Calculated properties

AlPtCo2 in #47, -1.6% biaxial strain in the (100) plane
functional: DFT-PBEsol
magnetic moment: 0.60 μB per atom